Simulation summary

r2SCAN+rVV10 predicts that the Rb$_{3}$I$_{2}$Br(010) surface in Immm, no. 71 has a surface energy σ of 0.15 J m⁻².